Simulation summary

Compound  Symmetry  System  Method  Remark  Result
Si (silicon)  -  carbon-indium pair (C_i–In_Si), charge 0, spin 1/2, about Cs symmetry, nucleus: Si with 4 Si at 2.32 to 2.36 Å, 3.36 Å from the atom with the most spin, mean of 2 alike  PBEsol on HSE06 geometries  sensitive to the k-mesh  atomic spin population (Voronoi partitioning) 0.019 electrons
α-aluminum oxide  R-3c  nitrogen-nitrogen pair (N_O–N_O), charge -1, spin 1/2, about C1 symmetry, nucleus: Al with 2 N at 1.84 to 1.99 Å and 4 O at 1.87 to 2.09 Å, 1.99 Å from the atom with the most spin  PBEsol on HSE06 geometries  -  atomic spin population (Voronoi partitioning) 0.003 electrons
monoclinic HfO2  P21/c  Ni on Hf's site, charge +2, spin 1, about C1 symmetry, nucleus: Hf with 7 O at 2.01 to 2.28 Å, 4.04 Å from the atom with the most spin  DD-PBE0 on HSE06 geometries  a lower, rearranged state exists  atomic spin population (Voronoi partitioning) -0.013 electrons
beta-silicon nitride  -  oxygen-oxygen pair (O_i–O_N), charge 0, spin 1/2, on the N site with 3 Si at a mean 1.73 Å, about Cs symmetry, nucleus: Si with 4 N at 1.73 to 1.77 Å, 2.49 Å from the atom with the most spin  HSE06  -  atomic spin population (Voronoi partitioning) -0.005 electrons; p-orbital spin population in the atom's PAW sphere -0.003 electrons; d-orbital spin population in the atom's PAW sphere -0.001 electrons
4H-silicon carbide  -  titanium incorporated on the silicon sublattice, 4H polytype, charge -1, spin 1/2, on the quasi-cubic site of Si, about C1 symmetry, nucleus: Si with 4 C at 1.84 to 1.91 Å, 3.02 Å from the atom with the most spin  DD-PBE0 on HSE06 geometries  not fully relaxed; sensitive to the k-mesh  atomic spin population (Voronoi partitioning) 0.010 electrons
wurtzite AlN  P63mc  O on N's site next to a vacancy of N, charge -1, spin 1/2, about Cs symmetry, nucleus: Al with 4 N at 1.88 to 1.91 Å, 3.44 Å from the atom with the most spin, mean of 2 alike  HSE06  -  atomic spin population (Voronoi partitioning) 0.006 electrons; s-orbital spin population in the atom's PAW sphere 0.002 electrons; p-orbital spin population in the atom's PAW sphere 0.002 electrons
zinc-blende SiGe  F-43m  nitrogen incorporated on the silicon sublattice, an ordered alloy, charge 0, spin 1/2, about Td symmetry, nucleus: Ge with 4 Si at 2.40 to 2.43 Å, 4.1 Å from the atom with the most spin, mean of 12 alike  PBEsol on HSE06 geometries  -  atomic spin population (Voronoi partitioning) 0.012 electrons
HfZrO4 (HZO)  Pc  oxygen–hafnium divacancy (V_O–V_Hf), polar orthorhombic phase, Hf and Zr in alternate (001) planes, charge -1, spin 1/2, on the O site with 2 Hf and 1 Zr at a mean 2.11 Å, about C1 symmetry, nucleus: Hf with 8 O at 2.05 to 2.70 Å, 2.7 Å from the atom with the most spin  r2SCAN on HSE06 geometries  this charge is never the stable one  atomic spin population (Voronoi partitioning) -0.007 electrons
α-quartz silicon dioxide  P3_221  oxygen-oxygen pair (O_i–O_i), charge -1, spin 1/2, about C1 symmetry, nucleus: Si with 5 O at 1.63 to 1.97 Å, 2.72 Å from the atom with the most spin  DD-PBE0 on HSE06 geometries  -  atomic spin population (Voronoi partitioning) -0.001 electrons
bixbyite indium(III) oxide  Ia-3  iron incorporated on the indium sublattice, charge 0, spin 5/2, on the In site with 6 O at a mean 2.19 Å, about C2 symmetry, nucleus: In with 6 O at 2.13 to 2.24 Å, 3.83 Å from the atom with the most spin, mean of 2 alike  PBEsol on HSE06 geometries  -  atomic spin population (Voronoi partitioning) 0.006 electrons
Si2N2O (disilicon dinitride oxide)  Cmc2_1  zinc incorporated on the silicon sublattice, charge +1, spin 3/2, about C1 symmetry, nucleus: Si with 1 O at 1.61 Å and 3 N at 1.70 to 1.75 Å, 3.36 Å from the atom with the most spin, mean of 3 alike  r2SCAN on HSE06 geometries  not fully relaxed  atomic spin population (Voronoi partitioning) -0.003 electrons
GaAs (gallium(III) arsenide)  -  gallium vacancy, charge 0, spin 3/2, about C3v symmetry, nucleus: Ga with 4 As at 2.45 to 2.47 Å, 4.63 Å from the atom with the most spin, mean of 6 alike  HSE06  -  atomic spin population (Voronoi partitioning) 0.023 electrons; s-orbital spin population in the atom's PAW sphere -0.002 electrons; p-orbital spin population in the atom's PAW sphere 0.013 electrons; d-orbital spin population in the atom's PAW sphere 0.008 electrons
monoclinic gallium(III) oxide  -  vacancy-fluorine pair (V_Ga–F_O), charge +1, spin 3/2, on the Ga site with 4 O at a mean 1.84 Å and the O site with 3 Ga at a mean 1.91 Å, about Cs symmetry, nucleus: Ga with 6 O at 1.91 to 2.06 Å, 3.42 Å from the atom with the most spin, mean of 2 alike  HSE06  the ground state is unsure  atomic spin population (Voronoi partitioning) -0.006 electrons; s-orbital spin population in the atom's PAW sphere -0.005 electrons; p-orbital spin population in the atom's PAW sphere -0.006 electrons; d-orbital spin population in the atom's PAW sphere 0.003 electrons
monoclinic zirconium dioxide  -  vacancy-carbon pair (V_O–C_O), charge -1, spin 1/2, on the O site with 4 Zr at a mean 2.21 Å and the O site with 3 Zr at a mean 2.09 Å, about C1 symmetry, nucleus: Zr with 7 O at 2.06 to 2.28 Å, 3.39 Å from the atom with the most spin  HSE06  -  atomic spin population (Voronoi partitioning) 0.006 electrons; s-orbital spin population in the atom's PAW sphere 0.002 electrons; d-orbital spin population in the atom's PAW sphere 0.005 electrons
zinc-blende GaP  F-43m  vacancy of Ga next to a vacancy of P, charge -3, spin 1/2, about Cs symmetry, nucleus: Ga with 4 P at 2.35 to 2.37 Å, 3.98 Å from the atom with the most spin  HSE06  -  atomic spin population (Voronoi partitioning) 0.024 electrons; s-orbital spin population in the atom's PAW sphere 0.008 electrons; p-orbital spin population in the atom's PAW sphere 0.011 electrons; d-orbital spin population in the atom's PAW sphere 0.004 electrons